First-principles data

Crystal & Symmetry & Method & Remark & Formation enthalpy [eV atom⁻¹] \\
\hline
monoclinic Al2In2SnO8 & C2/m & DFT-r2SCAN & - & -2.38 \\
orthorhombic Rb3AuI4 & Cmmm & DFT-PBEsol & - & -1.17 \\
triclinic ZnIn2S2Se2 & P1 & DFT-HSE06 & - & -0.75 \\
rhombohedral Mg2RuIn3 & R-3m & DFT-PBEsol & - & -0.01 \\
tetragonal Pb3HfTi2O9 & P4mm & DFT-r2SCAN & - & -2.60 \\
Mg4ZnCdSe6 & C2/m & DFT (LDA) & - & -0.99 \\
tetragonal ZrIn2Si & I4/mmm & DFT-r2SCAN & - & -0.23 \\
tetragonal TiPd2 & I4/mmm & RPA@r²SCAN & - & -0.65 \\
tetragonal Sc7AlN8 & P4/mmm & PET-OMAD-S (machine-learned potential) & - & -1.97 \\
cubic In4Sb3N & P-43m & DFT-r2SCAN & - & 0.00 \\
orthorhombic La2InGa3Al4 & Amm2 & DFT-HSE06 & - & -0.49 \\
orthorhombic ZrV3B4 & Pmm2 & optB86b-vdW & doubtful: it includes the strain energy of another functional's geometry & -0.75 \\
tetragonal LaGa6Pd & P4/mmm & DFT-r2SCAN & - & -0.58 \\
Ti2PtNiAl2 & P-6m2 & DFT-r2SCAN & - & -0.73 \\
HfTi3Rh4As4 & P-43m & DFT-r2SCAN & - & -1.03 \\
cubic MgIr2 & Fd-3m & MS0 & - & -0.18 \\
tetragonal YIn4N5 & I-4m2 & PET-MAD-S 1.6 (machine-learned potential) & - & -0.41 \\
orthorhombic Cs2P2S5O & Imm2 & PBEsol+D3(BJ) & - & -1.08 \\
tetragonal Cs2ZnCl5 & P4/mmm & DFT-PBEsol & - & -1.42 \\
tetragonal Ta2Ti2GeSi & P4mm & DFT-PBEsol & - & -0.56 \\
monoclinic AgHBrI & Pm & DFT-r2SCAN & - & -0.29 \\
In2Al2AsBi3 & P3m1 & DFT-r2SCAN & - & -0.10 \\
monoclinic Mg2Hf3GeO10 & Cm & MACE-MPA-0 (machine-learned potential) & - & -3.10 \\
orthorhombic Na4BrCl3 & Amm2 & DFT-r2SCAN & - & -1.93 \\